DFT results

Formula, Symmetry, Case, Functional, Remark, Result
Fe2Ge, P63/mmc, -, BLYP, doubtful: it includes the strain energy of another functional's geometry, formation enthalpy 0.17 eV per atom
MnBi2Te4, -, 2D sheet, PBEsol, -, largest atomic spin magnetic moment 4.158 μB
Li7SbO6, #146, -, PBEsol, doubtful, hole effective mass (harmonic mean over directions) 4.849 mₑ
Al4PAs2Sb, #8, -, PBEsol, doubtful, average electron effective mass 0.33 mₑ